With r2SCAN+rVV10, we obtain for the (010) surface of MgZn2S3 [Cc] a specific surface energy of 0.71 J/m^2.